With DFT (r2SCAN), we obtain for the ordered Sn0.5Si0.5O2 (1 1 0) surface [C2221, orthorhombic] (10.2 Å thick) an average nearest-neighbor distance ⟨dNN⟩ of 1.686 Å, a z_max − z_min of the slab's atomic positions of 7.828 Å and a minimum atomic pair distance r_min of 1.592 Å. Calculations on a (111) film of Ga2Au (≈14 Å thick, Ga → In substitution at the outermost Ga sites) with DFT-PBEsol yield an average nearest-neighbor distance ⟨dNN⟩ of 2.649 Å, a vertical height h between the lowest and highest atoms of 13.02 Å and a distance from a substituted site to the nearest host atom in the film of 2.764 Å. Calculations on the ordered Hf0.5Ti0.5Si2 (1 1 0) surface [F222, orthorhombic] (4.3 Å thick) with DFT-PBE yield an average nearest-neighbor distance ⟨dNN⟩ of 2.472 Å, a z_max − z_min of the slab's atomic positions of 3.090 Å and a minimum atomic pair distance r_min of 2.402 Å. With DFT-PBEsol, we obtain for the (110) surface of AgSn2 [I4/mmm] (6.8 Å film) an average nearest-neighbor distance ⟨dNN⟩ of 2.894 Å, a z_max − z_min of the slab's atomic positions of 4.821 Å and a minimum atomic pair distance r_min of 2.889 Å. Calculations on the (001) surface of NaAsF6 [Fm-3m] (12.1 Å film) with DFT-PBEsol yield an average nearest-neighbor distance ⟨dNN⟩ of 1.823 Å, a z_max − z_min of the slab's atomic positions of 11.78 Å and a minimum atomic pair distance r_min of 1.734 Å. With DFT-PBEsol, we obtain for the ordered BiSbS1.5Te1.5 (0 1 0) surface [Cm, monoclinic] (6.2 Å thick) (remark: doubtful: the cell's symmetry or starting geometry may have kept it from a lower structure) an average nearest-neighbor distance ⟨dNN⟩ of 2.645 Å, a z_max − z_min of the slab's atomic positions of 6.177 Å and a minimum atomic pair distance r_min of 2.325 Å. With DFT (LDA), we obtain for the Ni2MnGe2 (0 0 1) surface [Cmcm, orthorhombic] (14.4 Å thick) (remark: doubtful) an average nearest-neighbor distance ⟨dNN⟩ of 2.298 Å, a z_max − z_min of the slab's atomic positions of 12.42 Å and a minimum atomic pair distance r_min of 2.247 Å. Calculations on the (110) surface of CoAl7 [P2/m] (4.8 Å film) with DFT-PBEsol yield an average nearest-neighbor distance ⟨dNN⟩ of 2.531 Å, a z_max − z_min of the slab's atomic positions of 3.357 Å and a minimum atomic pair distance r_min of 2.414 Å. Calculations on a (11-20) film of GaAlN2 (about 8 Å thick, with B for the outermost Ga) with DFT-PBE yield an average nearest-neighbor distance ⟨dNN⟩ of 1.736 Å, a vertical height h between the lowest and highest atoms of 5.893 Å and a distance from a substituted site to the nearest host atom in the film of 1.458 Å. Calculations on the ordered Zr0.5Ti0.5O2 (0 0 1) surface [I41/a, tetragonal] (5.2 Å thick) with DFT-PBEsol yield an average nearest-neighbor distance ⟨dNN⟩ of 1.881 Å, a z_max − z_min of the slab's atomic positions of 4.369 Å and a minimum atomic pair distance r_min of 1.848 Å. Calculations on the β-CuCl (11-20) surface (7.6 Å thick) with DFT-PBE yield an average nearest-neighbor distance ⟨dNN⟩ of 2.267 Å, a z_max − z_min of the slab's atomic positions of 5.997 Å and a minimum atomic pair distance r_min of 2.234 Å. Calculations on the Au2S3 (0 1 0) surface [Fdd2, orthorhombic] (10.6 Å thick) with DFT-PBEsol yield an average nearest-neighbor distance ⟨dNN⟩ of 2.331 Å.